At the MACE-MPA-0 (machine-learned potential) level, RhLaBN in P4/nmm, tetragonal shows a formation energy of -1.22 eV/atom. According to DFT-PBEsol, CsCaIrH6 in F-43m has a formation energy of -0.42 eV/atom. At the r²SCAN+D3(BJ)-ATM level, Au3NbSe3Te in R3m shows a formation energy of -0.34 eV/atom. At the r²SCAN+D3(BJ)-ATM level, Al2CdZnCl8 in P1, triclinic shows a formation energy of -1.56 eV/atom. According to DFT (r2SCAN), MgCaSi in F-43m, cubic has a formation energy of -0.41 eV/atom. According to DFT (r2SCAN), AlHf4B2Te in P-6m2, hexagonal has a formation energy of -0.61 eV/atom. According to HSE06+D3(BJ), Sc2SiGeS6 in R3, rhombohedral has a formation energy of -1.44 eV/atom. At the hybrid DFT (HSE06) level, InB3P2As2 in Cm, monoclinic shows a formation energy of -0.04 eV/atom. According to rVV10, ZrTaSn2S4Se4 in C2/m has a formation energy of -0.75 eV/atom. At the DFT-PBEsol level, Pb3La4GeO4 in I4mm, tetragonal shows a formation energy of -2.15 eV/atom. At the DFT (r2SCAN) level, RuNdSi3 in I4mm, tetragonal shows a formation energy of -0.72 eV/atom. According to DFT (LDA), AlCoCuTi in F-43m, cubic has a formation energy of -0.47 eV/atom. According to DFT (r2SCAN), ZnCdO2 in P-4m2, tetragonal has a formation energy of -1.37 eV/atom. At the DFT-PBEsol level, SrMgMnPt2 in I-4m2 (remark: not the ground state) shows a formation energy of -0.50 eV/atom. At the SevenNet-l3i5 (machine-learned potential) level, AuYF6 in R-3, rhombohedral (remark: doubtful: it relaxed to a cell whose proportions differ from the given one's by over 8%) shows a formation energy of -2.45 eV/atom. At the MACE-MPA-0 (machine-learned potential) level, WMo2Ta3B6 in C2, monoclinic shows a formation energy of -0.66 eV/atom.